Computed values

Calculations on AlGaN2 in P3m1 with revPBE yield a volume per atom of 11 Å^3/atom.